DFT results

Calculations on a (010)-oriented surface of ZnSnSbP (space group Cc, monoclinic) (top layer SnSb, then P) with r2SCAN+rVV10 yield an empty surface state depth below EC of 0.23 eV and a directionally averaged tensile surface stress of 0.6 N/m.
Calculations on the (001) surface of InAlP2 (space group P-4m2) (ending in half a plane of In over P) with r²SCAN yield an empty surface state depth below EC of 0.59 eV and a directionally averaged tensile surface stress of 0.2 N/m.
With r²SCAN, we obtain for a (001)-oriented surface of CrFeP (space group Pnma, orthorhombic) (top layer Cr, then P) an empty surface state depth below EC of 0.34 eV and a directionally averaged tensile surface stress of -0.1 N/m.
With r2SCAN+rVV10, we obtain for the (10-1) surface of BiIn3S6 (space group P21/m) (ending in S over S and In) an empty surface state depth below EC of 0.24 eV and a directionally averaged tensile surface stress of 0.1 N/m.
Calculations on a (001)-oriented surface of ordered Ga0.5Al0.5Sb (space group I-42d, tetragonal) (top layer a half-occupied layer of Sb, then GaAl) with r2SCAN+rVV10 yield an empty surface state depth below EC of 0.26 eV and a directionally averaged tensile surface stress of 1.2 N/m.
Calculations on a (041)-oriented surface of BaSiN2 (space group Cmce, orthorhombic) (top layer Ba, then N and SiN) with r²SCAN yield an empty surface state depth below EC of 1.91 eV and a directionally averaged tensile surface stress of 0.2 N/m.
With r2SCAN+rVV10, we obtain for a (010)-oriented surface of InSbS (space group Cm, monoclinic) (top layer InSbS, then InSbS) an empty surface state depth below EC of 0.23 eV and a directionally averaged tensile surface stress of 0.5 N/m.
Calculations on the (001) surface of Ga2SiSe (space group I-42d) (ending in half a plane of Ga over SiSe) with r²SCAN yield an empty surface state depth below EC of 0.44 eV and a directionally averaged tensile surface stress of 0.2 N/m.
Calculations on a (100)-oriented surface of SrMgO2 (space group Pnma, orthorhombic) (top layer Mg (out of SrMg), then a half-occupied layer of O, Sr (out of SrMg), O, O, SrMg, 2 O, SrMg and O) with r²SCAN yield an empty surface state depth below EC of 1.47 eV and a directionally averaged tensile surface stress of 0.0 N/m.
Calculations on a (010)-oriented surface of CuNbO3F (space group P-1, triclinic) (top layer O, then Cu) with r²SCAN yield an empty surface state depth below EC of 0.54 eV and a directionally averaged tensile surface stress of 1.1 N/m.
Calculations on a (100)-oriented surface of Ba3Ga3N5 (space group C2/c, monoclinic) (top layer Ba, then Ba and 2 N) with r²SCAN yield an empty surface state depth below EC of 0.66 eV and a directionally averaged tensile surface stress of 1.4 N/m.
With r²SCAN, we obtain for the (010) surface of Y3AsO6 (space group Cmc21) (ending in As over 2 O, O and 2 Y) an empty surface state depth below EC of 2.97 eV and a directionally averaged tensile surface stress of 0.8 N/m.
With r2SCAN+rVV10, we obtain for a (001)-oriented surface of Ga2GeTe (space group I-42d, tetragonal) (top layer a half-occupied layer of Ga, then GeTe) an empty surface state depth below EC of 0.14 eV and a directionally averaged tensile surface stress of 0.3 N/m.
With r²SCAN, we obtain for the (10-1) surface of CuTi2O2(PO4)2 (space group P21/c) (ending in TiO2 over O) an empty surface state depth below EC of 0.41 eV and a directionally averaged tensile surface stress of 1.8 N/m.
With r2SCAN+U, we obtain for a (10-11)-oriented surface of Sc3MoO6 (space group R-3, rhombohedral) (top layer a half-occupied layer of Mo, then O) an empty surface state depth below EC of 0.70 eV and a directionally averaged tensile surface stress of -0.3 N/m.
Calculations on a (001)-oriented surface of SbOCl (antimony(III) oxychloride) (space group P21/c, monoclinic) (top layer SbO, then Cl) with r²SCAN yield an empty surface state depth below EC of 0.16 eV and a directionally averaged tensile surface stress of -0.1 N/m.
Calculations on the (102) surface of ZnPt(CN)4 (space group P42/mcm) (ending in N (out of CN) over C (out of CN) and CN) with r²SCAN yield an empty surface state depth below EC of 0.17 eV and a directionally averaged tensile surface stress of 0.5 N/m.
Calculations on the (001) surface of tetragonal YOF (space group P4/nmm) (ending in half a plane of F over Y) with r²SCAN yield an empty surface state depth below EC of 0.47 eV and a directionally averaged tensile surface stress of 0.5 N/m.
Calculations on a (100)-oriented surface of half-Heusler ScRhTe (top layer a half-occupied layer of Rh, then ScTe) with r²SCAN yield an empty surface state depth below EC of 0.37 eV and a directionally averaged tensile surface stress of 0.5 N/m.
Calculations on a (110)-oriented surface of Ag3NbSe2S2 (space group Cmm2, orthorhombic) (top layer a half-occupied layer of Ag, then Se) with r2SCAN+rVV10 yield an empty surface state depth below EC of 0.30 eV and a directionally averaged tensile surface stress of 0.1 N/m.
Calculations on a (010)-oriented surface of Sr2GeO4 (strontium orthogermanate) (space group P21/c, monoclinic) (top layer a half-occupied layer of Sr, then O) with r²SCAN yield an empty surface state depth below EC of 0.74 eV and a directionally averaged tensile surface stress of 0.5 N/m.
With r²SCAN, we obtain for a (110)-oriented surface of cubic boron monoarsenide (space group F-43m, cubic) (top layer BAs, then BAs) an empty surface state depth below EC of 0.90 eV and a directionally averaged tensile surface stress of 0.4 N/m.
Calculations on the (100) surface of BaSm2PtO5 (space group P4/mbm) (ending in Sm over 2 O) with r²SCAN (remark: The ionisation energy lies outside the usual range, so it may be wrong; 4f levels left out) yield an empty surface state depth below EC of 2.28 eV and a directionally averaged tensile surface stress of 0.4 N/m.
Calculations on a (100)-oriented surface of ScCrF6 (space group Fm-3m, cubic) (top layer F, then ScCrF4) with r2SCAN+U yield an empty surface state depth below EC of 0.89 eV and a directionally averaged tensile surface stress of -0.1 N/m.